| Compound | System | Method | Remark | Result |
|---|---|---|---|---|
| amorphous 1:3:2 indium-gallium-zinc oxide | metal atom (of those within 4 Å) whose 1s level changes most at an O vacancy (charge +2) | HSE06 on r2SCAN geometries | such values missed their lab check; a learned potential made the glass; some sites include a lasting rearrangement of the glass | magnitude of the ⁷¹Ga quadrupole coupling constant C_Q, averaged over 7 sites where the metal is Ga 37.4 MHz; smallest magnitude of the ⁷¹Ga quadrupole coupling constant C_Q over 7 sites where the metal is Ga 19.4 MHz; upper end of the range of unsigned ⁷¹Ga quadrupole couplings C_Q at 7 such gallium sites 65.6 MHz; ⁷¹Ga NMR C_Q magnitude spread (1σ, 7 sites where that atom is Ga) 17.5 MHz |
| low-density a-InGaZnO4 (ρ = 5.24 g/cm³) | nearest metal to an H on metal at interstitial H (charge -1) | r²SCAN | such values missed their lab check; a learned potential made the glass; most sites probably have a lower form | magnitude of the ⁷¹Ga quadrupole coupling constant C_Q, averaged over 10 sites where the metal is Ga 25.6 MHz; smallest magnitude of the ⁷¹Ga quadrupole coupling constant C_Q over 10 sites where the metal is Ga 7.3 MHz; upper end of the range of unsigned ⁷¹Ga quadrupole couplings C_Q at 10 such gallium sites 46.4 MHz; ⁷¹Ga NMR C_Q magnitude spread (1σ, 10 sites where that atom is Ga) 12.2 MHz; size of the quadrupole coupling C_Q of ⁷¹Ga (mean over the 5 sites where it's bonded to 3 O and 1 H) 27.2 MHz; size of the quadrupole coupling C_Q of ⁷¹Ga (mean over the 5 sites where it's bonded to 4 O and 1 H) 24.1 MHz |
| amorphous 3:1:1 indium-gallium-zinc oxide | nearest metal to an H on metal at an O vacancy holding one H (charge +1) | LAK on r2SCAN geometries | such values missed their lab check; a learned potential made the glass | magnitude of the ⁷¹Ga quadrupole coupling constant C_Q, averaged over 4 sites where the metal is Ga 11.0 MHz; smallest magnitude of the ⁷¹Ga quadrupole coupling constant C_Q over 4 sites where the metal is Ga 6.8 MHz; upper end of the range of unsigned ⁷¹Ga quadrupole couplings C_Q at 4 such gallium sites 13.7 MHz; ⁷¹Ga NMR C_Q magnitude spread (1σ, 4 sites where that atom is Ga) 3.1 MHz |
| amorphous 1:3:6 indium-gallium-zinc oxide | nearest metal to an H on metal at an O vacancy holding one H (charge -1; with two electrons trapped on metals) | LAK on r2SCAN geometries | such values missed their lab check; a learned potential made the glass; some sites may ionize in a larger cell; most sites are probably less stable than at charge +1 | magnitude of the ⁷¹Ga quadrupole coupling constant C_Q, averaged over 6 sites where the metal is Ga 23.4 MHz; smallest magnitude of the ⁷¹Ga quadrupole coupling constant C_Q over 6 sites where the metal is Ga 18.0 MHz; upper end of the range of unsigned ⁷¹Ga quadrupole couplings C_Q at 6 such gallium sites 27.8 MHz; ⁷¹Ga NMR C_Q magnitude spread (1σ, 6 sites where that atom is Ga) 4.0 MHz |